monoclinic In2GaAs2Sb (Cm), +0.8% biaxial strain in the (100) plane by PBE+D3(BJ) => computed VBM–CBM gap 0.00 eV
GeSb2Se4 (R-3m) by vdW-DF-C09 => computed VBM–CBM gap 0.00 eV